Task: estimate the Boltzmann equation in PET-MAD, on a structure that the potential relaxed and DFT didn't, with Ga's mass set to 52 result for triclinic Ga2SiO5 (P-1, #2) (temperature: 600, mass of: Ga, mass: 52.0).
Answer: average κL at 600 K (MLIP, BTE, one element's mass modified) 4.01 W/m·K, lattice thermal conductivity along the most conductive direction at 600 K from the Boltzmann transport equation (machine-learned potential, atomic mass of one element changed) 4.46 W/m·K, lowest directional κL at 600 K from the phonon Boltzmann transport equation using a machine-learning interatomic potential, with one element's mass modified 3.63 W/m·K, κ_lat anisotropy (max/min) at 600 K from the phonon BTE using an ML potential, with mass substitution on one element 1.23, MLIP-BTE mean phonon thermal conductivity κph at 600 K with no isotopic disorder and the atomic mass of one element replaced 4.01 W/m·K and average fractional linewidth Γ/ω at T = 600 K from the ML-potential phonon BTE with a fictitious mass for one atomic species 3.67 %